* Mn-decorated bcc Mo Σ11(332)[1-10] symmetric tilt GB, replacing Mo, 1.07 solute atoms per nm²: PBEsol (remark: the functionals differ on the solute's moment) μ(Mn solute) 0.37 μ_B
* Mn_Al at the Σ7 (321)[-111] STGB in CsCl-type NiAl, solute coverage 3.26 atoms/nm²: LDA μ(Mn solute) 3.33 μ_B